At the HSE06 hybrid DFT level, Li2CuTaTe2S2 (Cmm2) shows a magnetization M of 0.00 μB/atom.
At the r2SCAN meta-GGA level, YTaPt2Sn2 (I-42d) shows a magnetization M of 0.00 μB/atom.